Calculated properties

* Bi2NTi6 (#164), neutral H_i, 27-atom cell: PBEsol DOS within ~0.4 eV of EF 0.963 states/eV per atom
* TaNiPt (Pmmn): PBEsol DOS within ~0.4 eV of EF 0.638 states/eV per atom
* Mg3Pd2PtY3 (#157), neutral V_Y, 54-atom cell: PBEsol DOS within ~0.4 eV of EF 0.681 states/eV per atom
* A15 trimolybdenum silicide (#223), Ga_Mo, 1 in 24: HSE06 DOS within ~0.4 eV of EF 0.389 states/eV per atom
* ordered PdIn0.75Al0.25 (#146): r2SCAN+rVV10 DOS within ~0.4 eV of EF 0.280 states/eV per atom
* orthorhombic CuO2Sr, In_Sr, 1 in 8: optB88-vdW DOS within ~0.4 eV of EF 0.233 states/eV per atom
* α-ThSi2-type calcium disilicide: r2SCAN DOS within ~0.4 eV of EF 0.265 states/eV per atom
* CCr2LaLuSi2 (#63): OFR2 DOS within ~0.4 eV of EF 0.758 states/eV per atom